Task: estimate the r2SCAN+rVV10 result for Th2SiTe2 in P-3m1.
Answer: formation energy -1.0 eV per atom

Q: What does r2SCAN+U+rVV10 give for Sr3VO5 in P4/mmm?
A: The formation energy is -3.0 eV per atom.

Task: estimate the DFT-PBE result for Ta2AlB6 in P6/mmm.
Answer: formation energy -0.4 eV per atom

Q: What does DFT-PBE give for YRh4Si2 in P42/mnm?
A: The formation energy is -0.9 eV per atom.

Q: What does r2SCAN+rVV10 give for O3-cobalt dioxide?
A: The formation energy is -1.0 eV per atom.

Task: estimate the DFT-PBE result for Gd3Pd2N3 in I4/mmm.
Answer: formation energy -1.1 eV per atom

Q: What does DFT-PBE give for MnCr(BO3)2 in P-1?
A: The formation energy is -2.1 eV per atom.

Q: What does PBE0 give for strontium magnesium fluoride in Cmc21?
A: The formation energy is -3.9 eV per atom.